DFT results

Q: What does HSE06 give for AuMn4C2As [P-6m2]?
A: The density of states within about 0.2 eV of the Fermi level is 0.364 states/eV per atom, the spin polarisation near the Fermi level is -13.93 % and the largest spin moment on one atom is 3.181 μB.

Q: What does HSE06 give for a (100)-oriented surface of Pu-Ni-Sn compound Pu2Ni2Sn [P4/mbm] (10.6 Å thin film) (remark: not the ground state)?
A: The density of states within about 0.2 eV of the Fermi level is 0.384 states/eV per atom, the spin polarisation near the Fermi level is 27.68 % and the largest spin moment on one atom is 4.880 μB.

Q: What does HSE12 give for a (100)-oriented surface of Y5SiSe5 [C2/m] (12.1 Å thin film)?
A: The density of states within about 0.2 eV of the Fermi level is 0.223 states/eV per atom.

Task: estimate the r2SCAN result for a (10-10)-oriented surface of Sc3RhGa3Si2 (scandium rhodium gallium silicide) [P-62m] (11.3 Å thin film).
Answer: density of states within about 0.2 eV of the Fermi level 0.384 states/eV per atom

Q: What does HSE12s give for a (0001)-oriented surface of Sc-Ir-Rh compound Sc4Ir2Rh [R-3m] (7.3 Å thin film)?
A: The density of states within about 0.2 eV of the Fermi level is 0.569 states/eV per atom.

Q: What does HISS give for a (11-20) film of Hf-Ag-Zn compound HfAgZn (≈9 Å thick, Ag → Mg substitution at the outermost Ag sites)?
A: The density of states within about 0.2 eV of the Fermi level is 0.530 states/eV per atom.

Task: estimate the HSE06 result for a (11-20)-oriented surface of W2VCN2 [P-6m2] (8.5 Å thin film).
Answer: density of states within about 0.2 eV of the Fermi level 0.338 states/eV per atom

Q: What does LDA give for a sheet of Hf2NbTe6 (hafnium niobium telluride) [C2/m] (2-layer)?
A: The density of states within about 0.2 eV of the Fermi level is 0.519 states/eV per atom.

Q: What does MS-PBEl give for a (100)-oriented surface of BaPd2SnSb (barium palladium tin antimonide) [P4/nmm] (4.7 Å thin film)?
A: The density of states within about 0.2 eV of the Fermi level is 0.735 states/eV per atom.

Q: What does r2SCAN give for a (001) film of Mo-Ir-Al compound MoIrAl (approximately 11 Å in thickness, {10-10}-oriented with respect to the parent hexagonal axes)?
A: The density of states within about 0.2 eV of the Fermi level is 0.490 states/eV per atom.

Task: estimate the HSE06 result for a sheet of SnGeSe3 [P-31m] (thickness 1 layer).
Answer: density of states within about 0.2 eV of the Fermi level 0.493 states/eV per atom

Q: What does HSE03 give for a (311)-oriented surface of L12 Pd3Fe (4.6 Å thin film) (remark: doubtful: the cells may be in different spin or electronic states, so their differences needn't come from the stated change)?
A: The density of states within about 0.2 eV of the Fermi level is 0.302 states/eV per atom, the spin polarisation near the Fermi level is -23.17 % and the largest spin moment on one atom is 3.837 μB.

Task: estimate the rev-vdW-DF2 result for a (100)-oriented surface of CaRuIrSi2 (calcium ruthenium iridium silicide) [I-4m2] (6.2 Å thin film).
Answer: density of states within about 0.2 eV of the Fermi level 0.658 states/eV per atom

Task: estimate the LDA result for a (001)-oriented surface of La-Zn-In compound LaZn2In [Pmma] (7.7 Å thin film) (remark: doubtful).
Answer: density of states within about 0.2 eV of the Fermi level 0.728 states/eV per atom

Task: estimate the r²SCAN+SOC result for a (110)-oriented surface of Ti-Rh compound TiRh8 [I4/mmm] (17.1 Å thin film).
Answer: density of states within about 0.2 eV of the Fermi level 1.264 states/eV per atom

Task: estimate the LDA result for a (100)-oriented surface of SrCoSi (strontium cobalt silicide) [P4/nmm] (9.7 Å thin film).
Answer: density of states within about 0.2 eV of the Fermi level 0.835 states/eV per atom

Q: What does HSE12s give for a (10-10)-oriented surface of Ce-Pd-In compound CePd2In [P6_3/mmc] (8.0 Å thin film)?
A: The density of states within about 0.2 eV of the Fermi level is 0.574 states/eV per atom, the spin polarisation near the Fermi level is -0.80 % and the largest spin moment on one atom is 1.012 μB.

Task: estimate the LDA result for a (110)-oriented surface of Ti-Ta-In compound TiTaIn2 [P4/mmm] (8.3 Å thin film).
Answer: density of states within about 0.2 eV of the Fermi level 0.919 states/eV per atom

Q: What does HSEsol give for a (100)-oriented surface of LaAg2Si2 (lanthanum silver silicide) [I4/mmm] (8.5 Å thin film)?
A: The density of states within about 0.2 eV of the Fermi level is 0.387 states/eV per atom.

Task: estimate the HSE06 result for the (010) surface of SrLaO4 [Cm] (10.1 Å film).
Answer: density of states within about 0.2 eV of the Fermi level 0.463 states/eV per atom

Task: estimate the LDA result for the Mg-Zr-Pd compound MgZrPd2 [P4/mmm].
Answer: density of states within about 0.2 eV of the Fermi level 0.765 states/eV per atom and mean Fermi velocity 4.420 10⁵ m/s

Q: What does PBEsol give for a (010)-oriented surface of Hf-Pd-Al compound HfPd8Al2 [Immm] (10.3 Å thin film)?
A: The density of states within about 0.2 eV of the Fermi level is 0.330 states/eV per atom.

Q: What does rMS-RPBEl give for a (100) film of Nb-Pt compound NbPt3 (≈9 Å thick, Pt → Au substitution at the outermost Pt sites)?
A: The density of states within about 0.2 eV of the Fermi level is 0.562 states/eV per atom.

Task: estimate the PBEsol result for a (11-20)-oriented surface of platinum monoboride (PtB) [P-3m1] (6.1 Å thin film).
Answer: density of states within about 0.2 eV of the Fermi level 0.288 states/eV per atom

Task: estimate the PBEsol result for the La-Zn-In compound La3ZnIn2 [P4/mmm].
Answer: density of states within about 0.2 eV of the Fermi level 0.869 states/eV per atom, shear modulus (Hill average) 23.14 GPa, Young's modulus (Hill average) 60.46 GPa, elastic constant C11 67.08 GPa, elastic constant C12 40.28 GPa and elastic constant C13 47.09 GPa

Task: estimate the optPBE-vdW result for a (010)-oriented surface of La-Y-Au compound La3Y2Au3 [Immm] (8.0 Å thin film).
Answer: density of states within about 0.2 eV of the Fermi level 1.348 states/eV per atom

Task: estimate the LDA result for the (100) surface of Ta8Rh [I4/mmm] (9.7 Å film).
Answer: density of states within about 0.2 eV of the Fermi level 1.059 states/eV per atom

Task: estimate the SG4 result for a (11-20) film of W-Al compound W2Al (~13 Å slab cut parallel to {110} of the cubic parent structure, with Cu occupying the outermost Al sites).
Answer: density of states within about 0.2 eV of the Fermi level 0.718 states/eV per atom

Q: What does PBEsol give for the Ti-Ru-Al compound Ti5Ru4Al [P4/mmm]?
A: The density of states within about 0.2 eV of the Fermi level is 0.496 states/eV per atom.

Task: estimate the r2SCAN result for a (10-10)-oriented surface of Mg-Y-Ir-Pt compound Mg3Y3IrPt2 [P-62m] (6.3 Å thin film) (remark: doubtful).
Answer: density of states within about 0.2 eV of the Fermi level 0.639 states/eV per atom

Task: estimate the r2SCAN result for a (100)-oriented surface of Cu-Sn compound CuSn2 [Pnma] (10.7 Å thin film).
Answer: density of states within about 0.2 eV of the Fermi level 0.394 states/eV per atom

Q: What does r2SCAN give for a (110)-oriented surface of V-W compound V3W [Fm-3m] (8.5 Å thin film)?
A: The density of states within about 0.2 eV of the Fermi level is 1.196 states/eV per atom.